triclinic Sr(H2SO4)(HSO4)2 (P-1, triclinic) / r2SCAN+rVV10 shifted to the HSE06 gap / onset of direct absorption at 1 per μm 9.27 eV / calculated onset above band gap 1.18 eV / onset of direct absorption at 10 per μm 9.86 eV / direct absorption at 589 nm 0.00 per μm / efficiency of an ideal solar cell 0.5 μm thick by direct absorption 0.0 %